DFT results

Mg₆LaCu₂ (space group P4/mmm, #123)
functional: DFT-HSE06
density of states N(E) averaged over approximately EF ± 0.4 eV: 0.448 states/eV per atom

TiAl (space group Pmma, #51), substitutional molybdenum on the titanium site (Mo_Ti) (next to 6 Al and 6 Ti), 1 out of 16
functional: optB86b-vdW
density of states N(E) averaged over approximately EF ± 0.4 eV: 0.956 states/eV per atom

Hf₃NbTi₂C₆ (space group C2/m, #12)
functional: mTASK
density of states N(E) averaged over approximately EF ± 0.4 eV: 0.157 states/eV per atom

Cr₁₂GaSn₂ (space group I4/m, #87)
functional: SCAN
density of states N(E) averaged over approximately EF ± 0.4 eV: 0.610 states/eV per atom

Mn5Si3-type Y₅Si₃
functional: r2SCAN-L
density of states N(E) averaged over approximately EF ± 0.4 eV: 0.593 states/eV per atom

Sc6Pd5In (space group C2/m), neutral Sc vacancy (next to 1 In, 7 Pd and 6 Sc), 24-atom cell
functional: DFT-r2SCAN
density of states N(E) averaged over approximately EF ± 0.4 eV: 0.670 states/eV per atom

La₃Pt₃Ge (space group P-1, #2), substitutional antimony on the germanium site (Sb_Ge), 1 out of 4
functional: DFT-HSE06
density of states N(E) averaged over approximately EF ± 0.4 eV: 0.572 states/eV per atom

TaWS₂Te₂ (space group P3m1, #156), substitutional antimony on the tellurium site (Sb_Te) (site 2 of 4), 1 out of 12
functional: DFT (LDA)
remark: doubtful: the average over energy may be far from the value at the Fermi level itself, and can even change the other way
density of states N(E) averaged over approximately EF ± 0.4 eV: 0.499 states/eV per atom

Ti₃Ir₂NiAl₃ (space group P-62m, #189), substitutional tin on the aluminum site (Sn_Al), 1 out of 9
functional: HSE12s
density of states N(E) averaged over approximately EF ± 0.4 eV: 0.190 states/eV per atom

φ-AgIn₂, substitutional arsenic on the indium site (As_In), 1 out of 16
functional: MS0
density of states N(E) averaged over approximately EF ± 0.4 eV: 0.349 states/eV per atom

AuInSn (space group P6₃mc, #186)
functional: DFT-HSE06
density of states N(E) averaged over approximately EF ± 0.4 eV: 0.347 states/eV per atom

CsCl-type RhIn (space group Pm-3m), Al substituting for In, 1 in 16
functional: SOGGA
density of states N(E) averaged over approximately EF ± 0.4 eV: 0.510 states/eV per atom

FeAu₂Zn (space group Fm-3m, #225)
functional: BEEF-vdW
density of states N(E) averaged over approximately EF ± 0.4 eV: 0.735 states/eV per atom
spin polarization near the Fermi level: -62.11 %
max. atomic spin moment ms: 2.857 μB
magnetocrystalline anisotropy K per atom (K > 0 for an easy axis): 0.000 meV atom⁻¹
MAE per unit volume (positive for easy-axis anisotropy): 0.000 MJ/m³
atomic orbital magnetic moment (most magnetic element): 0.040 μB

hexagonal WC (space group P-6m2, #187)
functional: DFT-PBEsol
density of states N(E) averaged over approximately EF ± 0.4 eV: 0.164 states/eV per atom

ordered V₃Te₀.₅Se₀.₅ (space group Pm-3, #200)
functional: DFT-PBEsol
density of states N(E) averaged over approximately EF ± 0.4 eV: 0.635 states/eV per atom
modulus of rigidity (Hill average): 110.4 GPa
Hill-averaged Young's modulus: 278.6 GPa
Γ-point frequency of the computational cell's topmost phonon branch: 307.3 1/cm
mixing energy relative to V₃Te and V₃Se in the Pm-3n structure: 24.92 meV atom⁻¹
Poisson's ratio νH in the Hill approximation: 0.262

SnMoS₂Se₂ (space group P1, #1), substitutional phosphorus on the sulfur site (P_S) (site 1 of 4), 1 out of 12
functional: DFT (LDA)
density of states N(E) averaged over approximately EF ± 0.4 eV: 0.316 states/eV per atom

ordered Sn₀.₂₅Si₀.₇₅ (space group C2/m, #12), neutral vacant tin site (Va_Sn), cell size N_atoms = 32
functional: DFT-r2SCAN
density of states N(E) averaged over approximately EF ± 0.4 eV: 0.161 states/eV per atom

LiAlCu₆ (space group P4/mmm, #123)
functional: vdW-DF3-opt1
density of states N(E) averaged over approximately EF ± 0.4 eV: 0.298 states/eV per atom

Y₆Te₃Se₂ (space group C2/m, #12)
functional: DFT-PBEsol
density of states N(E) averaged over approximately EF ± 0.4 eV: 0.610 states/eV per atom

Au₃Ag (space group Cmmm, #65), substitutional copper on the silver site (Cu_Ag), 1 out of 8
functional: HSEsol
density of states N(E) averaged over approximately EF ± 0.4 eV: 0.222 states/eV per atom

Ba₂Pd₄GaSb₃ (space group P-4m2, #115), neutral gallium-on-antimony antisite defect (Ga_Sb) (4-fold site), cell size N_atoms = 30
functional: BEEF-vdW
density of states N(E) averaged over approximately EF ± 0.4 eV: 0.566 states/eV per atom

Si5Ge2Sn3 (space group Imm2)
functional: DFT-PBEsol
density of states N(E) averaged over approximately EF ± 0.4 eV: 0.070 states/eV per atom

BiSbAs₂ (space group R3m, #160), substitutional germanium on the antimony site (Ge_Sb), 1 out of 7
functional: HISS
density of states N(E) averaged over approximately EF ± 0.4 eV: 0.114 states/eV per atom

MoCu (space group P4/mmm, #123), substitutional vanadium on the molybdenum site, 1 out of 16
functional: DFT-r2SCAN
density of states N(E) averaged over approximately EF ± 0.4 eV: 0.686 states/eV per atom